DFT results

According to r2SCAN, Li substituting for Pd (10-fold site) in HfPdGa in P-62c (1 in 12) has a unit-cell edge length a of 7.146 Å, a c of 6.915 Å, an avg. dopant–NN distance (10 neighbors) of 2.761 Å and a volumetric strain based on volume per atom of -0.303 %.
According to LDA, Y$_4$Au$_3$Al in Pmm2, no. 25 has a DOS near E$_F$ (about ±0.4 eV) of 0.875 states/eV per atom.
At the LDA level, germanium on the aluminum site (GeAl) (site 3 of 5) in InAl$_5$N$_4$P$_2$ in Cm, no. 8 (1 in 15) (remark: doubtful: it includes the strain energy of another functional's geometry) shows a substitution energy of 2.18 eV.
According to PBEsol, La$_2$CuSn$_6$ in Amm2, no. 38 has a G$_H$ of 42.20 GPa, a polycrystalline Young's modulus (Hill) of 104.4 GPa, a Poisson's ratio (Hill) of 0.237, a longitudinal sound velocity v$_l$ (polycrystalline) of 4.050 km s⁻¹, an aggregate shear-wave velocity V$_S$ of 2.379 km s⁻¹ and a Debye temperature from elastic constants of 264.8 K.
At the r2SCAN+D3(BJ)-ATM level, hydrogen on the oxygen site (HO) (site 7 of 8) in SrZrP$_2$O$_8$ in P$\bar{1}$, no. 2 (1 in 32) shows a calculated maximum gap around the Fermi energy of 3.943 eV and a calculated HOMO-LUMO energy gap ΔE$_{HL}$ of 0.914 eV.
According to optB88-vdW, bromine on the sulfur site (BrS) (site 4 of 4) in Ta$_2$NbWS$_8$ in Pmm2, no. 25 (1 in 32) has a DOS near E$_F$ (about ±0.4 eV) of 0.501 states/eV per atom.
At the PET-OMAD-S (machine-learned potential) level, Sc$_5$Rh$_4$Sn in P4/mmm, no. 123 shows a single-crystal elastic constant C44 of 46.39 GPa, a Poisson's ratio (Hill) of 0.314, a longitudinal sound velocity v$_l$ (polycrystalline) of 4.941 km s⁻¹, an aggregate shear-wave velocity V$_S$ of 2.571 km s⁻¹ and a Debye temperature from elastic constants of 330.8 K.
According to BEEF-vdW, a neutral titanium-site vacancy (VTi) (next to 4 Ni, 6 Si and 2 Ti) in HfTi$_3$Ni$_3$Si$_5$ in Pm, no. 6 (24-atom cell, from the pure elements) (remark: doubtful: it includes the strain energy of another functional's geometry) has a formation energy E$_f$ of 2.37 eV.
According to mBEEF, niobium on the uranium site (NbU) in UGeTe in I4/mmm, no. 139 (25% Nb) has a DOS near E$_F$ (about ±0.4 eV) of 0.869 states/eV per atom, a spin polarisation near the Fermi level of 65.34 %, a net spin magnetization integrated over the cell of 6.818 Bohr magnetons and a max. atomic spin moment m$_s$ of 2.317 Bohr magnetons.
At the SevenNet-l3i5 (machine-learned potential) level, Ti4Cu2O in Fd-3m shows a formation energy from the elements of -0.91 eV atom⁻¹.
At the PET-OMAD-S (machine-learned potential) level, the (110) surface of CsPdCl3 in Ibam (8.3 Å film) shows a surface energy γ of 0.15 J m-2.
According to PBEsol, the (100) surface of MgCd2Hg2S5 in Imm2 (4.1 Å film) has a conduction band minimum below the vacuum level of 4.15 eV.
According to HSE06, a neutral oxygen interstitial (O$_\text{i}$) in KLi$_6$IrO$_6$ in R$\bar{3}$m, no. 166 (28-atom cell) has a DOS near E$_F$ (about ±0.4 eV) of 0.008 states/eV per atom, a net spin magnetization integrated over the cell of 4 Bohr magnetons and a max. atomic spin moment m$_s$ of 1.115 Bohr magnetons.
According to r2SCAN, a neutral zinc-site vacancy (VZn) (4-fold site) in Sr$_2$PtZn$_3$Ga$_4$ in P$\bar{4}$m2, no. 115 (30-atom cell) has an average nearest-neighbor outward relaxation at the defect site of -0.183 Å and a displacement d$_{max}$ of the most displaced host atom of 0.231 Å.
At the HSE06 level, the (100) surface of CaRuCoAs2 in I-4m2 (7.9 Å film) shows a DOS near E$_F$ (about ±0.2 eV) of 0.399 states/eV per atom.
According to PET-OMat-S (machine-learned potential), Sc4BiTe3 in Pmmm has a mean atomic volume of 26.1 Å^3/atom.